DFT results

- Sr3LaCr2O8 (strontium lanthanum chromium oxide) [Amm2, no. 38]: r2SCAN+U minimum Cr–O interatomic distance 1.88 Å, minimum La–O interatomic distance 2.38 Å, minimum Sr–O interatomic distance 2.46 Å